[r²SCAN+rVV10] BaSbSc (P4/nmm, No. 129): imaginary part of the dielectric constant due to interband transitions at 0.5 eV = 19, imaginary part of the dielectric constant due to interband transitions at 0.75 eV = 15, imaginary part of the dielectric constant due to interband transitions at 1 eV = 13, imaginary part of the dielectric constant due to interband transitions at 1.25 eV = 9.0, imaginary part of the dielectric constant due to interband transitions at 1.5 eV = 6.0, imaginary part of the dielectric constant due to interband transitions at 2 eV = 6.1
[r2SCAN] Co₄Ge₆La (I-42m, No. 121): imaginary part of the dielectric constant due to interband transitions at 0.5 eV = 32, imaginary part of the dielectric constant due to interband transitions at 0.75 eV = 17, imaginary part of the dielectric constant due to interband transitions at 1 eV = 9.8, imaginary part of the dielectric constant due to interband transitions at 1.25 eV = 11, imaginary part of the dielectric constant due to interband transitions at 1.5 eV = 16, imaginary part of the dielectric constant due to interband transitions at 2 eV = 27
[r²SCAN+rVV10] TiSnS2 (P3m1): imaginary part of the dielectric constant due to interband transitions at 0.5 eV = 28, imaginary part of the dielectric constant due to interband transitions at 0.75 eV = 29, imaginary part of the dielectric constant due to interband transitions at 1 eV = 14, imaginary part of the dielectric constant due to interband transitions at 1.25 eV = 15, imaginary part of the dielectric constant due to interband transitions at 1.5 eV = 15, imaginary part of the dielectric constant due to interband transitions at 2 eV = 11
[r2SCAN] Al₂CaRh₂ (P4/mbm, No. 127): imaginary part of the dielectric constant due to interband transitions at 0.5 eV = 31, imaginary part of the dielectric constant due to interband transitions at 0.75 eV = 25, imaginary part of the dielectric constant due to interband transitions at 1 eV = 17, imaginary part of the dielectric constant due to interband transitions at 1.25 eV = 17, imaginary part of the dielectric constant due to interband transitions at 1.5 eV = 20, imaginary part of the dielectric constant due to interband transitions at 2 eV = 14
[r2SCAN] SrCaCu10 (Pmmm): imaginary part of the dielectric constant due to interband transitions at 0.5 eV = 54, imaginary part of the dielectric constant due to interband transitions at 0.75 eV = 26, imaginary part of the dielectric constant due to interband transitions at 1 eV = 23, imaginary part of the dielectric constant due to interband transitions at 1.25 eV = 20, imaginary part of the dielectric constant due to interband transitions at 1.5 eV = 14, imaginary part of the dielectric constant due to interband transitions at 2 eV = 9.6
[r2SCAN] Al₂Cu₃Pt₃ (Pmmm, No. 47): imaginary part of the dielectric constant due to interband transitions at 3 eV = 11, imaginary part of the dielectric constant due to interband transitions at 5 eV = 6.0
[r2SCAN] VW₈ (I4/mmm, No. 139): imaginary part of the dielectric constant due to interband transitions at 0.5 eV = 14, imaginary part of the dielectric constant due to interband transitions at 0.75 eV = 24, imaginary part of the dielectric constant due to interband transitions at 1 eV = 29, imaginary part of the dielectric constant due to interband transitions at 1.25 eV = 31, imaginary part of the dielectric constant due to interband transitions at 1.5 eV = 29, imaginary part of the dielectric constant due to interband transitions at 2 eV = 26
[r2SCAN] Cr3Si-type trimolybdenum silicide: imaginary part of the dielectric constant due to interband transitions at 3 eV = 24, imaginary part of the dielectric constant due to interband transitions at 5 eV = 12
[r2SCAN] GeMgSr (P-62m, No. 189): imaginary part of the dielectric constant due to interband transitions at 0.5 eV = 2.2, imaginary part of the dielectric constant due to interband transitions at 0.75 eV = 1.9, imaginary part of the dielectric constant due to interband transitions at 1 eV = 2.3, imaginary part of the dielectric constant due to interband transitions at 1.25 eV = 4.3, imaginary part of the dielectric constant due to interband transitions at 1.5 eV = 15, imaginary part of the dielectric constant due to interband transitions at 2 eV = 33
[r2SCAN] Al₃GePd₄ (R3, No. 146): imaginary part of the dielectric constant due to interband transitions at 3 eV = 15, imaginary part of the dielectric constant due to interband transitions at 5 eV = 7.0
[r²SCAN+rVV10] La₄ScSe₈Y₃ (R-3m, No. 166): imaginary part of the dielectric constant due to interband transitions at 0.5 eV = 28, imaginary part of the dielectric constant due to interband transitions at 0.75 eV = 6.5, imaginary part of the dielectric constant due to interband transitions at 1 eV = 3.2, imaginary part of the dielectric constant due to interband transitions at 1.25 eV = 2.6, imaginary part of the dielectric constant due to interband transitions at 1.5 eV = 2.2, imaginary part of the dielectric constant due to interband transitions at 2 eV = 2.6
[r2SCAN] Ni8Au (I4/mmm): imaginary part of the dielectric constant due to interband transitions at 0.5 eV = 66, imaginary part of the dielectric constant due to interband transitions at 0.75 eV = 40, imaginary part of the dielectric constant due to interband transitions at 1 eV = 31, imaginary part of the dielectric constant due to interband transitions at 1.25 eV = 31, imaginary part of the dielectric constant due to interband transitions at 1.5 eV = 29, imaginary part of the dielectric constant due to interband transitions at 2 eV = 18
[r2SCAN] La2PtGa (P21/m): imaginary part of the dielectric constant due to interband transitions at 0.5 eV = 77, imaginary part of the dielectric constant due to interband transitions at 0.75 eV = 52, imaginary part of the dielectric constant due to interband transitions at 1 eV = 37, imaginary part of the dielectric constant due to interband transitions at 1.25 eV = 29, imaginary part of the dielectric constant due to interband transitions at 1.5 eV = 23, imaginary part of the dielectric constant due to interband transitions at 2 eV = 11
[r2SCAN] Ag₄CaSr (Imm2, No. 44): imaginary part of the dielectric constant due to interband transitions at 0.5 eV = 63, imaginary part of the dielectric constant due to interband transitions at 0.75 eV = 30, imaginary part of the dielectric constant due to interband transitions at 1 eV = 19, imaginary part of the dielectric constant due to interband transitions at 1.25 eV = 20, imaginary part of the dielectric constant due to interband transitions at 1.5 eV = 19, imaginary part of the dielectric constant due to interband transitions at 2 eV = 14
[r2SCAN] Ga₃Ru₄W (R-3m, No. 166): imaginary part of the dielectric constant due to interband transitions at 3 eV = 29, imaginary part of the dielectric constant due to interband transitions at 5 eV = 8.8
[r2SCAN] ScZnZr₄ (C2/c, No. 15): imaginary part of the dielectric constant due to interband transitions at 0.5 eV = 85, imaginary part of the dielectric constant due to interband transitions at 0.75 eV = 71, imaginary part of the dielectric constant due to interband transitions at 1 eV = 55, imaginary part of the dielectric constant due to interband transitions at 1.25 eV = 43, imaginary part of the dielectric constant due to interband transitions at 1.5 eV = 33, imaginary part of the dielectric constant due to interband transitions at 2 eV = 23
[r2SCAN] Al₅Si (Cm, No. 8): imaginary part of the dielectric constant due to interband transitions at 3 eV = 5.3, imaginary part of the dielectric constant due to interband transitions at 5 eV = 1.3
[r²SCAN+rVV10] AsBa₄Br₂S (P2/m, No. 10): imaginary part of the dielectric constant due to interband transitions at 0.5 eV = 0.35, imaginary part of the dielectric constant due to interband transitions at 0.75 eV = 0.12, imaginary part of the dielectric constant due to interband transitions at 1 eV = 0.16, imaginary part of the dielectric constant due to interband transitions at 1.25 eV = 0.22, imaginary part of the dielectric constant due to interband transitions at 1.5 eV = 0.21, imaginary part of the dielectric constant due to interband transitions at 2 eV = 0.58
[r2SCAN] Cd₃Th (P6₃/mmc, No. 194): imaginary part of the dielectric constant due to interband transitions at 3 eV = 8.3, imaginary part of the dielectric constant due to interband transitions at 5 eV = 10
[r2SCAN] InPt₅Zn₄ (P4/mmm, No. 123): imaginary part of the dielectric constant due to interband transitions at 0.5 eV = 41, imaginary part of the dielectric constant due to interband transitions at 0.75 eV = 23, imaginary part of the dielectric constant due to interband transitions at 1 eV = 20, imaginary part of the dielectric constant due to interband transitions at 1.25 eV = 16, imaginary part of the dielectric constant due to interband transitions at 1.5 eV = 13, imaginary part of the dielectric constant due to interband transitions at 2 eV = 12
[r2SCAN] CoFe₃ (P4/mmm, No. 123): imaginary part of the dielectric constant due to interband transitions at 0.5 eV = 29, imaginary part of the dielectric constant due to interband transitions at 0.75 eV = 29, imaginary part of the dielectric constant due to interband transitions at 1 eV = 21, imaginary part of the dielectric constant due to interband transitions at 1.25 eV = 24, imaginary part of the dielectric constant due to interband transitions at 1.5 eV = 22, imaginary part of the dielectric constant due to interband transitions at 2 eV = 18
[r2SCAN] Ca₃Cu₂Zn₄ (C2/m, No. 12): imaginary part of the dielectric constant due to interband transitions at 3 eV = 4.5, imaginary part of the dielectric constant due to interband transitions at 5 eV = 3.6
[r2SCAN] Heusler InPd₂Y: imaginary part of the dielectric constant due to interband transitions at 0.5 eV = 65, imaginary part of the dielectric constant due to interband transitions at 0.75 eV = 56, imaginary part of the dielectric constant due to interband transitions at 1 eV = 30, imaginary part of the dielectric constant due to interband transitions at 1.25 eV = 14, imaginary part of the dielectric constant due to interband transitions at 1.5 eV = 6.9, imaginary part of the dielectric constant due to interband transitions at 2 eV = 4.1
[r2SCAN] Ge₂IrLaNi (I-4m2, No. 119): imaginary part of the dielectric constant due to interband transitions at 0.5 eV = 46, imaginary part of the dielectric constant due to interband transitions at 0.75 eV = 35, imaginary part of the dielectric constant due to interband transitions at 1 eV = 25, imaginary part of the dielectric constant due to interband transitions at 1.25 eV = 18, imaginary part of the dielectric constant due to interband transitions at 1.5 eV = 13, imaginary part of the dielectric constant due to interband transitions at 2 eV = 15